Calculated properties

orthorhombic tridymite (silicon dioxide) in C222$_{1}$ (+1.5% biaxial strain in the (001) plane) was studied in HSE06@PBE, where its calculated band-gap energy equals 7.4 eV. In experiments on unstrained SiO2 (phase not stated), the band gap is 9.0 eV (indirect).

A 2D sheet of vanadium diselenide (VSe$_{2}$) (on the lattice of VS2) was studied in LDA (VWN), where its maximum local spin moment equals 0.560 Bohr magnetons.

tsumgallite (GaHO$_{2}$) was studied in PBE, where its calculated band-gap energy equals 3.2 eV. Experimentally, GaHO2 (α, Pnma) has an optical gap of 5.27 eV (direct allowed transition, sol-gel dip-coated film on quartz, UV-VIS absorption).

Within PET-OMAD-S (machine-learned potential), TaVN$_{2}$ in Imm2 is found to have a volume of 10 Å³/atom.